Simulation summary

- monoclinic magnesium titanate (C2/m): DFT-PBEsol hole conductivity effective mass (directional harmonic mean) 2.522 m_e, G_H 56.47 GPa, VRH-averaged elastic modulus E 146.2 GPa, ν (Hill average) 0.295, longitudinal sound velocity v_l (polycrystalline) 7.467 km/s [experiment: MgTiO3 (ilmenite structure, R-3): longitudinal speed of sound 8.38 km/s (polycrystal)]